First-principles data

PW91 run on NiLiO₆I [P312] finished: volume per atom = 11.6 Å3/atom
PET-OMat-S (machine-learned potential) run on Zn₆PbS₇ [R3m] finished: heat of formation = -0.73 eV/atom
PBE+D3 run on monoclinic InSe [C2/m], +2.25% biaxial strain in the (010) plane (remark: doubtful: it relaxed to a cell whose proportions differ from the given one's by over 8%) finished: strain energy per atom = 6.398 meV/atom, half-trace of the in-plane stress tensor (compression negative) = 1.584 GPa
DFT (r2SCAN) run on GeSi₇ [Pm] finished: ⟨d⟩ from the Ge site to its 4 NNs = 2.392 Å
DFT (LDA) run on CdSnSe2 [P-6m2] (remark: doubtful: it includes the strain energy of another functional's geometry) finished: heat of formation = -0.21 eV/atom
MEAM (force field) run on Co₃Fe [Pm-3m] finished: B_0 = 212 GPa
revTPSS run on Rb2CrF6 [Fm-3m] finished: DOS spin polarization near E_F = 100 %, largest local spin magnetic moment μ_spin = 1.923 Bohr magnetons
DFT-PBEsol run on BaB₂ZrO₆ [R-3] finished: calculated smallest direct gap = 4.319 eV
EAM (force field) run on CoPtCu [P3m1] finished: volume per atom = 12.4 Å3/atom
SCAN run on TiAlSnLaO₆ [F-43m], uniaxial strain ∥ [111]: +2%, transverse dimensions constant finished: effective mass of electrons = 1.57 m₀
DFT-PBE run on trirutile-type Ta₂MgO₆, -0.8% [001] uniaxial strain (remark: doubtful: the k-points may have missed a band edge, or a crossing of bands) finished: effective mass of electrons = 1.32 m₀
PET-OMat-S+D3(BJ) (machine-learned potential) run on hexagonal La2O3 [P-3m1], -2.4% biaxial strain in the (0001) plane, other dimensions held finished: strain energy per atom = 20.59 meV/atom, half-trace of the in-plane stress tensor (compression negative) = -8.968 GPa